First-principles data

- gaseous Te(SiMe3)F⁻, doublet, rearranged, anion of: fluoro(trimethylsilyl)tellurium: ωB97X-D3(BJ) zero-point vibrational energy (ZPVE) 3.076 eV
- gaseous NiCl2(PH3)⁻, doublet, anion of: dichloro(phosphine)nickel: ωB97X-D3(BJ) zero-point vibrational energy (ZPVE) 0.781 eV, ω_min (harmonic) 33 cm⁻¹, highest harmonic frequency 2448 cm⁻¹
- gaseous SbMe⁻, doublet, anion of: methylantimony: ωB97X-D3(BJ) zero-point vibrational energy (ZPVE) 0.929 eV, ω_min (harmonic) 460 cm⁻¹, highest harmonic frequency 3111 cm⁻¹
- gaseous B(NMe2)2, name: bis(dimethylamido)boron: ωB97X-D3(BJ) zero-point vibrational energy (ZPVE) 4.621 eV
- gaseous IrOBr2, name: dibromooxoiridium: ωB97X-D3(BJ) zero-point vibrational energy (ZPVE) 0.127 eV
- gaseous RhBr(CO)2⁺, doublet, cation of: bromodicarbonylrhodium: ωB97X-D3(BJ) zero-point vibrational energy (ZPVE) 0.470 eV, ω_min (harmonic) 62 cm⁻¹, highest harmonic frequency 2316 cm⁻¹
- gaseous SiMe3(NC4H8), name: trimethyl(pyrrolidino)silane: ωB97X-D3(BJ) zero-point vibrational energy (ZPVE) 6.312 eV
- gaseous RhOBr2, name: dibromooxorhodium: ωB97X-D3(BJ) zero-point vibrational energy (ZPVE) 0.126 eV
- gaseous RhCp(C2H4)2⁻, doublet, anion of: (cyclopentadienyl)bis(ethylene)rhodium: ωB97X-D3(BJ) (remark: the ion is at best metastable) zero-point vibrational energy (ZPVE) 5.125 eV
- gaseous SbS2⁻, singlet, anion of: antimony disulfide: ωB97X-D3(BJ) zero-point vibrational energy (ZPVE) 0.068 eV
- gaseous In(CH2tBu)Cl2, name: dichloro(neopentyl)indium: ωB97X-D3(BJ) zero-point vibrational energy (ZPVE) 4.149 eV
- gaseous BCl3(NCMe)⁺, doublet, cation of: (acetonitrile)trichloroboron: ωB97X-D3(BJ) zero-point vibrational energy (ZPVE) 1.515 eV
- gaseous Al(vinyl)2⁻, singlet, anion of: divinylaluminium: ωB97X-D3(BJ) zero-point vibrational energy (ZPVE) 2.215 eV
- gaseous WO2(NH2)2⁺, doublet, cation of: diamidodioxotungsten: ωB97X-D3(BJ) zero-point vibrational energy (ZPVE) 1.552 eV
- gaseous Bi(OtBu)3⁻, doublet, anion of: tris(tert-butoxo)bismuth: ωB97X-D3(BJ) zero-point vibrational energy (ZPVE) 10.199 eV
- gaseous GaCl2(NHtBu), name: (tert-butylamido)dichlorogallium: ωB97X-D3(BJ) zero-point vibrational energy (ZPVE) 3.853 eV